Computed values

## K₂MgGeSe₄ (I-42m)
AM05 results
direction-averaged optical dielectric constant: 5.148
mean long-wavelength refractive index: 2.269
birefringence (n_e − n_o): 0.178

## HfTaCu (P4/nmm)
HSE12 results
density of states within about 0.2 eV of the Fermi energy: 0.587 states/eV per atom

## HfPt5Al4 (P4/mmm)
optB88-vdW results
remark: doubtful: it includes the strain energy of another functional's geometry
heat of formation: -0.97 eV per atom

## SbAsOS2 (Cmc21)
DFT (LDA) results
maximum zone-centre vibrational frequency of the computational cell: 612.0 cm-1

## Y3AlO (Pm-3m)
BEEF-vdW results
remark: without LO-TO splitting
top zone-centre optical mode: 405 cm-1

## Ag2UO4 (I4/mmm)
r2SCAN+D3(BJ) results
heat of formation: -1.86 eV per atom

## CdSiN₂ (I-42d), biaxially strained by -2.4% in the (001) plane
DFT-r2SCAN results
volume per atom: 11.6 A^3/atom

## RbAg₃Te₂ (P-3m1), biaxially strained by +0.8% in the (0001) plane
DFT-PBEsol results
elastic strain energy: 0.339 meV atom⁻¹
half-trace of the in-plane stress tensor (compression negative): 0.188 GPa

## lithium tetraselenophosphate (I-42m)
r2SCAN+D3(BJ) results
lowest optical-branch frequency at the BZ center (negative for an imaginary mode): 54.51 cm-1
direction-averaged optical dielectric constant: 4.747
mean long-wavelength refractive index: 2.179
birefringence (n_e − n_o): 0.081

## Sr4N2HBr (R-3m)
DFT-HSE06 results
remark: doubtful
directionally averaged hole effective mass (harmonic mean): 3.186 m_e

## CuSn₂ (Pnnm)
DFT (LDA) results
remark: doubtful: it includes the strain energy of another functional's geometry
heat of formation: 0.04 eV per atom

## HfCuSn (F-43m), constrained to the HfIrSn lattice
DFT-PBEsol results
density of states within about 0.2 eV of the Fermi energy: 0.550 states/eV per atom
average Fermi velocity: 5.307 10⁵ m/s
polarization-averaged intraband plasma energy: 4.522 eV
(ρλ)_avg over directions: 13.13 10⁻¹⁶ Ω m²